DFT results

m-zirconium dioxide, (Ta_Zr + Hf_Zr) complex, charge 0, spin 1/2, about C1 symmetry, nucleus: Zr with 7 O at 2.05 to 2.29 Å, 3.44 Å from the atom with the most spin by r2SCAN on HSE06 geometries (remark: not checked against measurements) -> quadrupole interaction constant eQV_zz/h for zirconium-91 -22.1 MHz
Al2O3 monolayer (α-In2Se3 prototype), relaxation started from the polar configuration with the tetrahedral metal site below the octahedral one by PBEsol with spin-orbit coupling (remark: not checked against measurements; another form is lower than the polar one) -> calculated E_gap 2.45 eV
hexagonal La2O3 in P-3m1, Hf on La's site next to Hf on La's site, in its lowest form at each charge by HSE06 (remark: depends on the cell's size; its two charges lie on unlike sites or axes; not checked against measurements) -> thermodynamic transition level ε(0/-2) relative to the valence band maximum at a hydrostatic volumetric strain of +1.5% 5.078 eV, ε(0/-2) − E_VBM at -2% biaxial (001) strain 5.293 eV, ε(0/-2) − E_VBM at +2% biaxial (001) strain 4.832 eV, Fermi level above EV at which the stable charge state changes between 0 and -2, for the lowest-energy defect orientation at -1% strain under uniaxial stress along [100] 5.107 eV
orthorhombic Hf0.5Zr0.5O2 (Pbcn, nonpolar) doped with 12.5 cation% Ta and 6.25 anion% N, no applied stress, one SQS realization with cell contents Hf14Zr14Ta4O60N4 by r2SCAN+rVV10 -> Q_Bader(Ta), mean 2.92 e, Q_Bader(Hf), mean 2.73 e, Q_Bader(Zr), mean 2.70 e, Q_Bader(O), mean -1.35 e, Q_Bader(N), mean -1.63 e